| crystal | symmetry | functional | remark | result |
|---|---|---|---|---|
| NiTa7 | P4/mmm | SOGGA | - | mean density of states in a window of roughly ±0.2 eV centred on EF 0.671 states/eV per atom |
| FeGa2Te4 | P-42m | DFT (PBEsol) | not the ground state | mean density of states in a window of roughly ±0.2 eV centred on EF 0.456 states/eV per atom; spin polarization near the Fermi level -58.00 %; maximum site-projected spin moment 3.071 μ_B |